{"formula": "Al₃CoRu₂", "sg": "Pmmm", "xc": "rev-vdW-DF2", "remark": "doubtful: it includes the strain energy of another functional's geometry", "formation energy per atom [eV per atom]": -0.63}